Hf₂AlN MAX phase; PBEsol + spin-orbit coupling; phonon cutoff energy: 70 meV
cubic ordered AlSb₀.₇₅As₀.₂₅ [P4̄3m, #215]; r2SCAN+rVV10 and r2SCAN; maximum longitudinal piezoelectric modulus e: 0.10 C m⁻²; maximum longitudinal piezoelectric strain constant: 1.2 pC/N; maximum shear piezoelectric response d_shear: 2.0 pC/N; hydrostatic piezoelectric strain coefficient (magnitude): 0.0 pC/N; maximum longitudinal piezoelectric voltage coefficient: 11.6 mV m/N; highest thickness coupling coefficient k_t²: 0.1 %
orthorhombic Ag₂MgGeS₄ [Pmn2₁, #31], free carriers (electrons); HSE06 + spin-orbit coupling; peak thermoelectric power factor per relaxation time at 900 K for a thermopower magnitude of 100 μV/K or more: 9.5 ×10¹⁰ W/(m K² s)
orthorhombic tin(II) oxide carbodiimide (Sn₂O(CN₂)) [Pccn, #56]; r2SCAN; wavenumber of the most intense infrared band: 2083 cm^-1; intensity of the strongest IR band: 4256 km/mol; combined IR intensity of all vibrational modes: 10434 km/mol; ωLO,max: 2170 cm^-1
orthorhombic Na₂Mg₂FeH₈ [Pbam, #55], free carriers (electrons); r2SCAN + spin-orbit coupling; S at carrier concentration 1e+18 cm⁻³ and T = 300 K: -596 uV/K; S at carrier concentration 1e+19 cm⁻³ and T = 300 K: -398 uV/K; S at carrier concentration 1e+20 cm⁻³ and T = 300 K: -204 uV/K; S at carrier concentration 1e+21 cm⁻³ and T = 300 K: -57 uV/K
tetragonal CaZnSi₂N₄ [I4̄, #82]; HSE06; high-frequency dielectric constant: 4.71; n: 2.17; optical birefringence: 0.045; sub-bandgap reflectance: 0.136; electronic polarizability volume: 11.9 Å³ per formula unit
Sr2VO4Cl [Pbcm], at 600 K; r2SCAN; cubic-to-harmonic force ratio in percent at classical thermal displacements: 22; percentage contribution of four-phonon processes to the scattering of heat-carrying phonons: 16; coherence contribution to lattice thermal conductivity in percent: 35
rhombohedral ordered CaSn₀.₇₅Ge₀.₂₅N₂ [R3̄m, #166], 300 K; r2SCAN; cubic-to-harmonic force ratio in percent at classical thermal displacements: 12; percentage contribution of four-phonon processes to the scattering of heat-carrying phonons: 16
monoclinic La₂GeS₅ [P2₁/c, #14]; r2SCAN; average energy of the polar longitudinal-optic modes: 31 meV
orthorhombic Y₃AlC₃ [Pmma, #51]; HSE06 + spin-orbit coupling; Seebeck coefficient at zero doping and T = 300 K: 0 uV/K; Seebeck coefficient at zero doping and T = 600 K: -1 uV/K; Seebeck coefficient at zero doping and T = 900 K: -3 uV/K
Hf5Te4 [I4/m]; r2SCAN; one-dimensional r.m.s. amplitude of vibration of hafnium atoms at 0 K: 0.032 Å; one-dimensional r.m.s. amplitude of vibration of tellurium atoms at 0 K: 0.035 Å
orthorhombic BaCuScS₃ [Cmcm, #63], 300 K; r2SCAN; κL: 3.1 W/m·K; lattice thermal conductivity without isotope scattering: 3.2 W/m·K; lattice thermal conductivity at a grain size of 100 nm: 2.3 W/m·K; phononic thermal diffusivity: 1.8 mm²/s; isochoric heat capacity per unit volume: 1.79 MJ/(m³ K); heat-capacity-weighted anharmonic phonon linewidth as a percentage of frequency: 2.2
LaMgSn2 [I-42m], electrons; HSE06 + spin-orbit coupling; S at carrier concentration 1e+18 cm⁻³ and T = 300 K: -1 uV/K; S at carrier concentration 1e+19 cm⁻³ and T = 300 K: -1 uV/K; S at carrier concentration 1e+20 cm⁻³ and T = 300 K: -3 uV/K; S at carrier concentration 1e+21 cm⁻³ and T = 300 K: 0 uV/K
orthorhombic germania (GeO₂) [Pna2₁, #33], 600 K; r2SCAN; median mean free path (MFP) of heat-conducting phonons: 5.8 nm; median vg of heat-carrying phonons: 2.6 km s⁻¹; median lifetime of heat-carrying phonons: 2.2 ps
tetragonal PtZn₃ [I4/mmm, #139]; PBEsol + spin-orbit coupling; phonon energy at 50% accumulation of the 77 K electrical resistivity: 8.9 meV
triclinic ordered CuIn₀.₅Al₀.₅Se₀.₅S₁.₅ [P1, #1], p-type carriers; r2SCAN + spin-orbit coupling (remark: The undoped crystal's own electrons and holes change the coefficient by 10 μV/K or more up to 10¹⁸ per cm³ at 900 K, and the second set's often at heavier doping and lower temperature too. Those values hang on the gap, and on giving electrons and holes the same relaxation time. r2SCAN usually makes a gap too narrow. HSE06 gives these bands a gap of 1.87 eV); S at carrier concentration 1e+18 cm⁻³ and T = 900 K: 613 uV/K; S at carrier concentration 1e+19 cm⁻³ and T = 900 K: 586 uV/K; S at carrier concentration 1e+20 cm⁻³ and T = 900 K: 392 uV/K; S at carrier concentration 1e+21 cm⁻³ and T = 900 K: 206 uV/K
triclinic Ba₂Te₃ [P1̄, #2], free carriers (electrons); r2SCAN + spin-orbit coupling (remark: The undoped crystal's own electrons and holes change the coefficient by 10 μV/K or more up to 10¹⁸ per cm³ at 900 K, and the second set's often at heavier doping and lower temperature too. Those values hang on the gap, and on giving electrons and holes the same relaxation time. r2SCAN usually makes a gap too narrow. HSE06 gives these bands a gap of 1.41 eV); S at carrier concentration 1e+18 cm⁻³ and T = 300 K: -508 uV/K; S at carrier concentration 1e+19 cm⁻³ and T = 300 K: -311 uV/K; S at carrier concentration 1e+20 cm⁻³ and T = 300 K: -132 uV/K; S at carrier concentration 1e+21 cm⁻³ and T = 300 K: -40 uV/K
monoclinic GaTe [C2/m]; r2SCAN+rVV10; average phonon frequency of the Ga atoms: 162 cm^-1; average phonon frequency of the Te atoms: 107 cm^-1
trigonal Li₃PrBi₂ [P3̄m1, #164]; r2SCAN + spin-orbit coupling (remark: The undoped crystal's own electrons and holes change the coefficient by 10 μV/K or more up to 10²⁰ per cm³ at 300 K, up to 10²⁰ at 600 K and up to 10²⁰ at 900 K, and the second set's often at heavier doping and lower temperature too. Those values, of which some even have their sign reversed, hang on the overlap, and on giving electrons and holes the same relaxation time. r2SCAN can close a real gap. In the DFT code and without spin-orbit coupling, HSE06 gives these bands no gap); Seebeck coefficient at zero doping and T = 300 K: -13 uV/K; Seebeck coefficient at zero doping and T = 600 K: -21 uV/K; Seebeck coefficient at zero doping and T = 900 K: -23 uV/K
tetragonal RhAsO₄ [I4₁md, #109]; r2SCAN + spin-orbit coupling (remark: The undoped crystal's own electrons and holes change the coefficient by 10 μV/K or more up to 10¹⁹ per cm³ at 300 K, up to 10²⁰ at 600 K and up to 10²¹ at 900 K, and the second set's often at heavier doping and lower temperature too. Those values, of which some even have their sign reversed, hang on the gap, and on giving electrons and holes the same relaxation time. r2SCAN usually makes a gap too narrow. HSE06 gives these bands a gap of 1.50 eV); intrinsic S at T = 300 K (DOS scattering model): -463 uV/K; intrinsic S at T = 600 K (DOS scattering model): -256 uV/K; intrinsic S at T = 900 K (DOS scattering model): -187 uV/K
Cu2WO4 [P-1]; HSE06; high-frequency dielectric constant: 5.12; n: 2.26; optical birefringence: 0.124; sub-bandgap reflectance: 0.150; electronic polarizability volume: 12.1 Å³ per formula unit
orthorhombic In₅S₅Br [Pmn2₁, #31]; r2SCAN (remark: signs depend on the cell's orientation); piezoelectric charge coefficient d15: -1.7 pC/N; piezoelectric charge coefficient d24: 1.8 pC/N; piezoelectric charge coefficient d31: 1.7 pC/N; piezoelectric charge coefficient d32: -2.7 pC/N; piezoelectric charge coefficient d33: -6.6 pC/N
monoclinic BaTiGe₂O₇ [C2, #5], 300 K; r2SCAN; median mean free path (MFP) of heat-conducting phonons: 8.6 nm; median vg of heat-carrying phonons: 2.7 km s⁻¹; median lifetime of heat-carrying phonons: 3.3 ps
orthorhombic ordered CdTe₀.₇₅S₀.₂₅ [Pmm2, #25]; r2SCAN+rVV10 and r2SCAN; position of the strongest Raman peak: 100 cm^-1; integrated intensity of the strongest Raman line as a percentage of the total: 24; absolute Raman efficiency of the dominant peak: 320 ×10⁻⁹ per cm per sr; spectrally integrated Raman efficiency (all bands): 1400 ×10⁻⁹ per cm per sr; mean optical dielectric constant: 7.15
CsF2 [I4/mmm]; r2SCAN (remark: without LO-TO splitting); top zone-centre optical mode: 422 cm^-1
α-strontium phosphate [R3̄m, #166], free carriers (electrons); r2SCAN + spin-orbit coupling; peak thermoelectric power factor per relaxation time at 300 K for a thermopower magnitude of 100 μV/K or more: 11 ×10¹⁰ W/(m K² s)
orthorhombic YScSe₃ [Pnma, #62]; r2SCAN; specific heat capacity at constant volume cV (T = 298 K): 0.320 J g⁻¹ K⁻¹
tetragonal Nb₃Au₂ [I4/mmm, #139], 600 K; r2SCAN; frequency below which phonons contribute 50% of κL: 51 cm^-1; frequency below which phonons contribute 90% of κL: 160 cm^-1
orthorhombic TiP₂S₆ [Fdd2, #43]; r2SCAN; wavenumber shift per unit pressure of the highest-lying mode: 12.0 cm-1/GPa; Grüneisen parameter of the highest-frequency mode: 0.21; minimum mode Grüneisen parameter for frequencies at or above 50 cm-1: -0.2; K0: 11 GPa
tetragonal ErBi₂O₄Cl [P4/mmm, #123], 600 K; r2SCAN; median group speed of heat-carrying modes in the direction of best heat conduction: 2.1 km s⁻¹; median lifetime of heat-carrying phonons along the direction of highest thermal conductivity: 5.0 ps
cubic Yb₄Mg₄Fe₃H₂₂ [P4̄3m, #215]; r2SCAN; Fe–H nearest-neighbor distance: 1.57 Å; Mg–H nearest-neighbor distance: 1.85 Å; Yb–H nearest-neighbor distance: 2.32 Å
C6H6CuN5 [Pmmn], electrons; HSE06 + spin-orbit coupling; S at carrier concentration 1e+18 cm⁻³ and T = 900 K: -773 uV/K; S at carrier concentration 1e+19 cm⁻³ and T = 900 K: -574 uV/K; S at carrier concentration 1e+20 cm⁻³ and T = 900 K: -377 uV/K; S at carrier concentration 1e+21 cm⁻³ and T = 900 K: -186 uV/K